DFT results

Within WC, bismuth incorporated on the selenium sublattice (6-fold site) in orthorhombic BaCuScSe3 (#63) (1 in 18) is found to have a computed widest gap near the Fermi level of 0.320 eV and a computed gap between filled and empty levels of 0.000 eV.

Within r²SCAN, zinc incorporated on the titanium sublattice in cubic strontium titanate (1 in 8) is found to have a substitution energy of 9.2 eV.

Within PBEsol, tetragonal Cu4FeS4 (#121) is found to have a density of states within about 0.4 eV of the Fermi level of 0.399 states/eV per atom, a spin polarisation near the Fermi level of 42.57 % and a largest spin moment on one atom of 2.883 μB.

Pb substituting for Ge in HfRu2Ge (Fm-3m) (1 in 8) was studied in PET-MAD-S 1.6 (machine-learned potential), where its substitution energy equals 1.6 eV.

Hf2Nb2S5Te3 (Pm) was studied in r²SCAN+D3(BJ), where its density of states within about 0.4 eV of the Fermi level equals 0.476 states/eV per atom.

Within r²SCAN, the monoclinic Cu4Ni3 (0 0 1) surface (#12) (10.4 Å film) is found to have a density of states within about 0.2 eV of the Fermi level of 0.744 states/eV per atom, a spin polarisation near the Fermi level of -52.46 % and a largest spin moment on one atom of 0.685 μB.

Antimony incorporated on the tantalum sublattice in triclinic Pt3S2Se8Ta2 (#2) (1 in 4) was studied in r²SCAN+D3(BJ), where its density of states within about 0.4 eV of the Fermi level equals 0.194 states/eV per atom.

Lithium incorporated on the gallium sublattice (site 3 of 3) in orthorhombic AlAu3Ga4Y2 (#21) (1 in 12) was studied in SevenNet-0 (machine-learned potential), where its substitution energy equals 0.2 eV.

Zinc incorporated on the mercury sublattice in orthorhombic CdHgS2 (#33) (1 in 8) was studied in HISS, where its computed widest gap near the Fermi level equals 1.915 eV and its computed gap between filled and empty levels equals 1.915 eV.

Within DD-RSH-CAM, zinc incorporated on the aluminum sublattice (site 1 of 2) in tetragonal Al3Ga2N5 (#139) (1 in 15) (remark: doubtful) is found to have a net spin moment of the cell of 0.500 μB and a largest spin moment on one atom of 0.095 μB.

Cobalt incorporated on the copper sublattice in monoclinic CdCu2SeSnTe3 (#8) (1 in 8) was studied in PBEsol, where its density of states within about 0.4 eV of the Fermi level equals 0.214 states/eV per atom, its spin polarisation near the Fermi level equals -34.34 %, its net spin moment of the cell equals 2.091 μB and its largest spin moment on one atom equals 1.609 μB.

Co substituting for Te (4-fold site) in Ga2Te5 (I4/m) (1 in 20) was studied in r²SCAN+rVV10, where its net spin moment of the cell equals 1 μB and its largest spin moment on one atom equals 1.334 μB.

the orthorhombic AgSSe2SrY (1 1 0) surface (#63) (3.9 Å film) was studied in r²SCAN+rVV10, where its electron affinity equals 3.5 eV.

The (110) surface of MnFe2CoNi2 (P4mm) (3.5 Å film) was studied in HSE06 (remark: doubtful), where its work function equals 4.1 eV.

Within PBEsol+DMFT, Cu substituting for Ge in GeSe2 (I-42d) (1 in 10) is found to have a largest lasting moment of a d shell in the paramagnet of 0.009 μB and a largest instantaneous moment of a d shell of 0.339 μB.

In2GaS4 (P21/m) was studied in rev-vdW-DF2, where its density of states within about 0.4 eV of the Fermi level equals 0.211 states/eV per atom and its energy of mixing from In3S4 and Ga3S4 in the R-3m structure equals 13.08 meV/atom.

Within r²SCAN, aluminum incorporated on the mercury sublattice in tetragonal Cd2Hg2SeTe3 (#115) (25% Al) is found to have a lattice constant a of 4.589 Å, a lattice constant c of 12.75 Å, a mean distance from the doped site to its 4 nearest neighbours of 2.652 Å and a change in volume per atom of -0.322 %.

Zr4O4Te3S (I4mm) was studied in HSE06+D3, where its computed band gap equals 1.4 eV.

the tetragonal MgPt2Y (1 1 0) surface (#123) (4.9 Å film) was studied in PBEsol, where its mean distance to the nearest neighbour equals 2.688 Å, its distance between the film's outermost nuclei equals 2.592 Å and its shortest distance between two atoms equals 2.651 Å.

Within MACE-MPA-0+D3(BJ) (machine-learned potential), monoclinic Ga2In2Se3Te (#6) is found to have a bulk modulus of 28 GPa.

Within AM05, a neutral H interstitial in Al4NAs3 (C2) (48-atom cell) is found to have a density of states within about 0.4 eV of the Fermi level of 0.149 states/eV per atom.

Within TM, Re substituting for Al (site 3 of 3) in WAl5 (P6322) (1 in 30) (remark: doubtful: it includes the strain energy of another functional's geometry) is found to have a substitution energy of 0.8 eV.

the tetragonal Ru5Ta4Zn (1 1 0) surface (#123) (6.7 Å film) was studied in HSE12, where its work function equals 4.8 eV.

Within TM, a neutral missing antimony atom (site 7 of 7) in monoclinic AlGa5InSb7 (#8) (42-atom cell, from the pure elements) (remark: doubtful: it includes the strain energy of another functional's geometry) is found to have a formation energy of 2.8 eV.